First-principles data

When Ti2CuAl2 (#107) ((001)-plane biaxial strain: -1%) is calculated with r2SCAN meta-GGA, the out-of-plane strain ε_⊥ for the (001) orientation is 1.241 %. When Na4GaCl5 (#12) ((001)-plane biaxial strain: +2%) is calculated with HSE06 hybrid DFT, the longest Cl bond length in the first coordination shell is 3.034 Å and the out-of-plane strain ε_⊥ for the (001) orientation is -1.442 %. We ran HSE12s on YLuIn2Al4 (P4/mmm) and found that its cell volume per atom is 20.6 Å³/atom. When YScO4 (Cm) (-0.5% biaxial strain in the (001) plane) is calculated with HSE06 hybrid DFT, the computed band gap E_g is 5.45 eV.